DFT results

With DFT-LDA, we obtain for a neutral Ag vacancy in CaAg2Zn2 (space group I4/mmm) (25-atom cell, from the pure elements) (remark: doubtful: it includes the strain energy of another functional's geometry) a formation energy E_f of 1.36 eV.
Calculations on a neutral missing Y atom in Mg3Y3PtCuAl (space group P3) (27-atom supercell, referenced to the pure elements) with PET-OMat-S (machine-learned potential) yield a formation energy E_f of 2.69 eV.
With r2SCAN meta-GGA, we obtain for a neutral missing Si atom in TiSi (space group Cmcm) (Ti-rich environment, 24 atoms per supercell) a formation energy E_f of 1.16 eV.
Calculations on a neutral Pt-on-Co antisite in CoPt6Sn (space group P4/mmm) (32-atom cell, from the pure elements) with DFT (PBEsol) yield a formation energy E_f of 0.49 eV.
With optB88-vdW, we obtain for a neutral Mg-on-Zn antisite in SrMg8Zn4 (space group C2/m) (26-atom cell, from the pure elements) (remark: doubtful: it includes the strain energy of another functional's geometry) a formation energy E_f of 0.40 eV.
Calculations on a neutral H interstitial in Hf5Sb3 (space group Fmmm) (32-atom cell, Hf-rich) with HSE06 hybrid DFT (remark: doubtful: it includes the strain energy of another functional's geometry) yield a formation energy E_f of -0.68 eV.
Calculations on a neutral Cu-on-Al antisite in Cu4Al3 (space group R-3) (28-atom cell, Al-rich) with mBEEF (remark: doubtful: it includes the strain energy of another functional's geometry) yield a formation energy E_f of 0.53 eV.
Calculations on neutral interstitial Ir in La2Ir3AgGa4 (space group P-4m2) (30-atom supercell, referenced to the pure elements) with DFT (PBEsol) yield a formation energy E_f of 0.99 eV.
Calculations on a neutral Ga interstitial in Mg2HfGa5 (space group P-1) (32-atom cell, from the pure elements) with DFT (PBEsol) (remark: doubtful) yield a formation energy E_f of 1.21 eV.
With BEEF-vdW, we obtain for a neutral Ni-on-Ta antisite in TaCo2Ni (space group P4/mmm) (32-atom cell, from the pure elements) (remark: doubtful: it includes the strain energy of another functional's geometry) a formation energy E_f of 1.78 eV.
Calculations on a neutral missing As atom (next to 4 In) in In4GaAs5 (space group I-4) (40-atom supercell, referenced to the pure elements) with MS-B86bl (remark: doubtful: it includes the strain energy of another functional's geometry) yield a formation energy E_f of 2.43 eV.
Calculations on a neutral Pt vacancy (site 2 of 2) in Pt6PdNi8 (space group C2/m) (30-atom cell, from the pure elements) with PET-OMat-S (machine-learned potential) yield a formation energy E_f of 1.44 eV.